Calculated properties

According to SCAN+rVV10, Sn₃GeC₂Pb₂ (space group R3m, No. 160) (remark: doubtful: it includes the strain energy of another functional's geometry) has an energy relative to the composition-weighted average of Sn₃Ge₃Pb₂ and Sn₃C₃Pb₂ in their R3m forms of 161.0 meV/atom.